Simulation summary

With r2SCAN, we obtain for Ba3AuIn [No. 69] a bulk modulus of 25 GPa.